Calculations on B2 MnPd (Pm-3m) (+1% biaxial strain in the (110) plane) with DFT (r2SCAN) (remark: not the ground state) yield a D_calc of 8.831 g/cc, a ⟨dNN⟩ of 2.682 Å, a shortest bond length from Pd to its first coordination sphere of 2.682 Å, a longest Pd–neighbour distance in the first coordination sphere of 2.721 Å and a strain component in the direction normal to (110) of -1.176 %.
Calculations on NbRuRhAl (I-4m2) with DFT (r2SCAN) yield a D_calc of 9.125 g/cc, a ⟨dNN⟩ of 2.684 Å, a lattice parameter a of 4.196 Å, a cell parameter along the c axis of 6.693 Å and an average distance from the Rh site to its 12 nearest neighbors of 2.778 Å.
Calculations on GaAl3SbAs3 (P3m1) with DFT (r2SCAN) yield a D_calc of 4.223 g/cc, a ⟨dNN⟩ of 2.486 Å, a lattice parameter a of 4.089 Å, a cell parameter along the c axis of 13.50 Å and an average distance from the Sb site to its 4 nearest neighbors of 2.603 Å.
Calculations on cubic GaZnRhIr (F4̄3m, No. 216) (-3% (110) biaxial strain) with DFT (r2SCAN) yield a D_calc of 13.74 g/cc, a ⟨dNN⟩ of 2.516 Å, a shortest bond length from Ga to its first coordination sphere of 2.513 Å, a longest Ga–neighbour distance in the first coordination sphere of 2.620 Å and a strain component in the direction normal to (110) of 2.486 %.
With DFT (r2SCAN), we obtain for SrAg5 (F-43m) a D_calc of 8.319 g/cc, a ⟨dNN⟩ of 2.957 Å, a lattice parameter a of 7.940 Å and a mean first-shell distance at the Ag site of 3.015 Å. When SrAg5 (hexagonal, P6/mmm) is measured, the density is 8.16 g/cm³.
With DFT-PBEsol, we obtain for orthorhombic InYTe₂ (Amm2, No. 38) a D_calc of 6.886 g/cc, a ⟨dNN⟩ of 2.977 Å, a lattice parameter a of 4.490 Å, a b of 4.232 Å, a cell parameter along the c axis of 11.65 Å and an average distance from the In site to its 7 nearest neighbors of 3.072 Å.
Calculations on tetragonal Ta₂YGe₂ (I4/mmm, No. 139) with DFT (r2SCAN) yield a D_calc of 10.21 g/cc, a ⟨dNN⟩ of 2.677 Å, a lattice parameter a of 4.027 Å, a cell parameter along the c axis of 11.96 Å and an average distance from the Y site to its 8 nearest neighbors of 3.104 Å.
With DFT (r2SCAN), we obtain for ScHf2Zr2 (C2/m) a D_calc of 8.426 g/cc, a ⟨dNN⟩ of 3.162 Å, a lattice parameter a of 10.07 Å, a b of 4.497 Å, a cell parameter along the c axis of 7.133 Å and an interaxial angle β in the conventional cell of 134.5 deg.
Calculations on hexagonal CuSnP (P6̄2m, No. 189) with DFT (r2SCAN) yield a D_calc of 6.580 g/cc, a ⟨dNN⟩ of 2.602 Å, a lattice parameter a of 6.522 Å, a cell parameter along the c axis of 4.382 Å and an average distance from the Sn site to its 15 nearest neighbors of 3.147 Å.
Calculations on half-Heusler TiCoSb (F-43m) (+1.5% biaxial strain in the (001) plane) with DFT-PBEsol yield a D_calc of 7.554 g/cc, a ⟨dNN⟩ of 2.537 Å, a shortest bond length from Ti to its first coordination sphere of 2.537 Å, a longest Ti–neighbour distance in the first coordination sphere of 2.537 Å and a strain component in the direction normal to (001) of -0.920 %.
Calculations on tetragonal AgH₄MoNSe₄ (I4̄, No. 82) with HSE06+D3 yield a D_calc of 4.462 g/cc, a ⟨dNN⟩ of 1.761 Å, a lattice parameter a of 8.221 Å, a cell parameter along the c axis of 5.922 Å and a mean first-shell distance at the Se site of 2.324 Å.
Calculations on monoclinic Bi₂SrBaO₂S₃ (Cm, No. 8) with hybrid DFT (HSE06) yield a D_calc of 5.936 g/cc, a ⟨dNN⟩ of 2.411 Å, a lattice parameter a of 13.43 Å, a b of 4.029 Å, a cell parameter along the c axis of 9.738 Å and an interaxial angle β in the conventional cell of 125.0 deg.
With hybrid DFT (HSE06), we obtain for Ag2ScGaSe2Te2 (C2) a D_calc of 5.250 g/cc, a ⟨dNN⟩ of 2.569 Å, a lattice parameter a of 8.727 Å, a b of 12.11 Å, a cell parameter along the c axis of 6.206 Å and an interaxial angle β in the conventional cell of 134.2 deg.
Calculations on tetragonal PdTa₂Sb₃ (P4̄m2, No. 115) with DFT (r2SCAN) yield a D_calc of 11.34 g/cc, a ⟨dNN⟩ of 2.829 Å, a lattice parameter a of 3.830 Å, a cell parameter along the c axis of 8.326 Å and an average distance from the Ta site to its 9 nearest neighbors of 2.903 Å.
Calculations on tetragonal InLa₃Ag₂ (P4/mmm, No. 123) with DFT (r2SCAN) yield a D_calc of 7.169 g/cc, a ⟨dNN⟩ of 3.328 Å, a lattice parameter a of 3.820 Å, a cell parameter along the c axis of 11.86 Å and an average distance from the Ag site to its 8 nearest neighbors of 3.313 Å.
With DFT (r2SCAN), we obtain for Ta3TiV2C6 (P4mm) a D_calc of 10.25 g/cc, a ⟨dNN⟩ of 2.100 Å, a lattice parameter a of 3.089 Å, a cell parameter along the c axis of 12.98 Å and an average distance from the Ti site to its 6 nearest neighbors of 2.174 Å.
With DFT (r2SCAN), we obtain for trigonal Sn₂Ir₂Zn (P3̄m1, No. 164) a D_calc of 12.62 g/cc, a ⟨dNN⟩ of 2.683 Å, a lattice parameter a of 4.361 Å, a cell parameter along the c axis of 5.490 Å and an average distance from the Zn site to its 6 nearest neighbors of 2.680 Å.
With DFT (r2SCAN), we obtain for NaLiCdSiS2Se2 (P1) a D_calc of 3.399 g/cc, a ⟨dNN⟩ of 2.333 Å, a lattice parameter a of 5.614 Å, a b of 5.664 Å, a cell parameter along the c axis of 7.071 Å and an average distance from the Li site to its 4 nearest neighbors of 2.515 Å.
With HSE06+D3, we obtain for rhombohedral Sc₂S₂Se (R3̄m, No. 166) a D_calc of 3.393 g/cc, a ⟨dNN⟩ of 2.547 Å, a lattice parameter a of 3.780 Å, a cell parameter along the c axis of 27.65 Å and an average distance from the Sc site to its 6 nearest neighbors of 2.655 Å.
Calculations on orthorhombic AlGaBSb₃ (C222₁, No. 20) with DFT (r2SCAN) yield a D_calc of 5.236 g/cc, a ⟨dNN⟩ of 2.432 Å, a lattice parameter a of 5.893 Å, a b of 17.45 Å, a cell parameter along the c axis of 5.834 Å and a mean first-shell distance at the Sb site of 2.326 Å.
Calculations on orthorhombic GaInPAs (Pmc2₁, No. 26) with DFT (r2SCAN) yield a D_calc of 4.992 g/cc, a ⟨dNN⟩ of 2.435 Å, a lattice parameter a of 4.076 Å, a b of 7.079 Å, a cell parameter along the c axis of 6.697 Å and an average distance from the P site to its 4 nearest neighbors of 2.458 Å.
With DFT (r2SCAN), we obtain for tetragonal In₂Ni (P4/mmm, No. 123) a D_calc of 8.192 g/cc, a ⟨dNN⟩ of 2.669 Å, a lattice parameter a of 4.437 Å, a cell parameter along the c axis of 2.969 Å and an average distance from the Ni site to its 10 nearest neighbors of 2.729 Å.
With DFT (r2SCAN), we obtain for rhombohedral strontium disilicide (R3̄m, No. 166) a D_calc of 3.295 g/cc, a ⟨dNN⟩ of 2.675 Å, a lattice parameter a of 3.956 Å, a cell parameter along the c axis of 32.08 Å and a minimum distance from Sr to any other atom of 3.152 Å. In the lab, SrSi2 (cubic, P4332) shows a density of 3.35 g/cm³.
Calculations on rhombohedral In₆Au₂CuPd₃ (R3̄, No. 148) with DFT (r2SCAN) yield a D_calc of 9.773 g/cc, a ⟨dNN⟩ of 2.686 Å, a lattice parameter a of 7.295 Å, a cell parameter along the c axis of 16.21 Å, a mean nearest-neighbour (NN) distance of gold for a coordination number of 8 of 2.800 Å and a mean nearest-neighbour (NN) distance of copper for a coordination number of 8 of 2.738 Å.
With DFT (r2SCAN), we obtain for orthorhombic SnZnAg₂Ba (Imm2, No. 44) a D_calc of 7.170 g/cc, a ⟨dNN⟩ of 2.860 Å, a lattice parameter a of 4.656 Å, a b of 4.734 Å, a cell parameter along the c axis of 11.29 Å and an average distance from the Zn site to its 5 nearest neighbors of 2.712 Å.
With DFT (r2SCAN), we obtain for tetragonal SnNiAg (P4/nmm, No. 129) a D_calc of 8.967 g/cc, a ⟨dNN⟩ of 2.643 Å, a lattice parameter a of 4.134 Å, a cell parameter along the c axis of 6.183 Å and an average distance from the Ag site to its 9 nearest neighbors of 2.831 Å.
With DFT (r2SCAN), we obtain for monoclinic Al₂ZnSe₂S₂ (P2, No. 3) a D_calc of 3.640 g/cc, a ⟨dNN⟩ of 2.322 Å, a lattice parameter a of 5.329 Å, a b of 5.289 Å, a cell parameter along the c axis of 5.528 Å and an interaxial angle β in the conventional cell of 91.33 deg.
Calculations on triclinic AlPOTe₃ (P1, No. 1) with DFT (r2SCAN) yield a D_calc of 4.189 g/cc, a ⟨dNN⟩ of 2.066 Å, a lattice parameter a of 5.856 Å, a b of 6.304 Å, a cell parameter along the c axis of 6.312 Å and a mean nearest-neighbour (NN) distance of tellurium for a coordination number of 2 of 2.563 Å.
Calculations on cubic SFWO (Fm3̄m, No. 225) with DFT (r2SCAN) yield a D_calc of 6.840 g/cc, a ⟨dNN⟩ of 2.113 Å, a lattice parameter a of 7.916 Å and an average distance from the Sr site to its 12 nearest neighbors of 2.799 Å.
Calculations on tetragonal ZnPt₃Ag₂ (P4/mmm, No. 123) with DFT (r2SCAN) yield a D_calc of 15.47 g/cc, a ⟨dNN⟩ of 2.724 Å, a lattice parameter a of 2.815 Å, a cell parameter along the c axis of 11.73 Å and an average distance from the Pt site to its 12 nearest neighbors of 2.800 Å.
Calculations on rhombohedral Hg₇S₂Se₃Te₂ (R3m, No. 160) with DFT (r2SCAN) yield a D_calc of 7.711 g/cc, a ⟨dNN⟩ of 2.651 Å, a lattice parameter a of 4.398 Å, a cell parameter along the c axis of 75.60 Å and an average distance from the Hg site to its 4 nearest neighbors of 2.699 Å.
Calculations on cubic InCoPdSc (F4̄3m, No. 216) with DFT (r2SCAN) yield a D_calc of 8.162 g/cc, a ⟨dNN⟩ of 2.780 Å, a lattice parameter a of 6.420 Å and an average distance from the Pd site to its 8 nearest neighbors of 2.780 Å.